* tetragonal Co<sub>6</sub>Ti<sub>4</sub>ScLu (I4/mmm): MACE-MPA-0 (machine-learned potential) G<sub>VRH</sub> 52.32 GPa, VRH-averaged elastic modulus E 139.1 GPa, frequency of the highest optical mode at Γ in the computed cell 279.2 cm^-1, ΔE<sub>mix</sub> vs. P4/mmm ScTi<sub>2</sub>Co<sub>3</sub> and P4/mmm LuTi<sub>2</sub>Co<sub>3</sub> -2.157 meV/atom, Poisson's ratio from the Hill-averaged bulk and shear moduli 0.329, longitudinal sound velocity v<sub>l</sub> (polycrystalline) 5.253 km/s
* tetragonal MoWSi<sub>4</sub> (P4/nmm): r²SCAN a-axis lattice constant 3.206 angstrom, c 15.62 angstrom, mass per unit volume 8.108 g/cm³, mean nearest-neighbour distance 2.588 angstrom
* Cs2RuZnC6N6 (Fm-3m): PBEsol (remark: doubtful) electron effective mass 1.90 m0
* tetragonal Pt<sub>4</sub>VTa<sub>3</sub> (I4/mmm): PET-OMAD-S (machine-learned potential) enthalpy of formation -0.63 eV/atom
* trigonal Ca<sub>3</sub>N<sub>2</sub> (P-3m1), +2.4% (10-10) biaxial strain, out-of-plane dimension fixed: HSE06 calculated direct band gap 2.549 eV, energy relative to the unstrained structure 8.955 meV/atom, average of the two in-plane principal stresses (tension taken as positive) 3.280 GPa [expt.: unstrained Ca3N2 (α, anti-bixbyite, Ia-3): band gap = 1.55 eV]
* hexagonal GaHf<sub>2</sub>C (P6<sub>3</sub>/mmc): SevenNet-0 (machine-learned potential) volume 16.7 Å3/atom
* triclinic YPSe<sub>4</sub> (P-1), at a pressure of 0.5 GPa: r²SCAN+D3(BJ) (remark: without LO-TO splitting) highest Γ-point phonon frequency 475 cm^-1
* monoclinic B<sub>3</sub>AlN<sub>4</sub> (Cm): PBEsol (remark: without LO-TO splitting) highest Γ-point phonon frequency 1030 cm^-1
* orthorhombic Zn<sub>3</sub>MgTeS<sub>2</sub>Se (Amm2): PBEsol longitudinal sound velocity v<sub>l</sub> (polycrystalline) 4.504 km/s, polycrystalline transverse sound velocity 2.322 km/s, θ<sub>D</sub> from the mean sound velocity 272.6 K
* tetragonal CuSrGe (I4<sub>1</sub>md): PBEsol density of states N(E) averaged over approximately E<sub>F</sub> ± 0.2 eV 0.471 states/eV per atom
* orthorhombic SnGa<sub>2</sub>ZnSr (Imm2): PBEsol bulk resistivity at room temperature 27.8 μΩ-cm
* tetragonal NiPdGe (P4/nmm), (110) biaxial strain, ε = +1.5%: PBEsol density of states N(E) averaged over approximately E<sub>F</sub> ± 0.2 eV 0.185 states/eV per atom, energy relative to the unstrained structure 6.062 meV/atom, average of the two in-plane principal stresses (tension taken as positive) 4.734 GPa
* MgNiO2 (I41/amd), -1% biaxial strain in the (001) plane: AM05+SOC (remark: not the ground state) net spin moment 0.34 μ_B/atom
* tetragonal CdBaSr<sub>2</sub> (P4mm): HSE06 (remark: without LO-TO splitting) highest Γ-point phonon frequency 97 cm^-1
* TaRuSb (F-43m): r²SCAN enthalpy of formation -0.46 eV/atom
* monoclinic Tl<sub>3</sub>K<sub>2</sub>CsI<sub>6</sub> (Cm): r²SCAN mass per unit volume 4.693 g/cm³, mean nearest-neighbour distance 3.511 angstrom, a-axis lattice constant 8.642 angstrom, length of lattice vector b 14.91 angstrom, c 9.187 angstrom, angle between the a and c axes of the conventional cell 108.5 degrees